- cubic TaBiSn<sub>2</sub>O<sub>6</sub> (Fm-3m): PBE directional harmonic mean hole mass ⟨1/m<sub>h</sub>*⟩⁻¹ 0.327 m_e